Computed values

crystal  symmetry  system  measured  method  result
cubic Ge$_{5}$As$_{3}$  Pm-3m, No. 221  -  -  PET-OMAD-S (machine-learned potential)  lowest optical phonon frequency at Γ (imaginary shown as negative) 13.18 cm⁻¹
trigonal Co$_{2}$Pd  P-3m1, No. 164  (0001) biaxial strain, ε = -0.75%  -  DFT (PBE)  net spin moment 1.25 μB/atom
rhombohedral In$_{5}$PAs$_{2}$Sb$_{2}$  R3m, No. 160  P = 1 GPa  -  DFT (PBE)  change in cell volume -2.110 %
orthorhombic ZnSnP$_{2}$  Fdd2, No. 43  ordered I-4 structure  ZnSnP2 (chalcopyrite, I-42d): band gap = 1.45 eV (300 K, direct, undoped)  DFT (PBEsol)  theoretical band gap 0.91 eV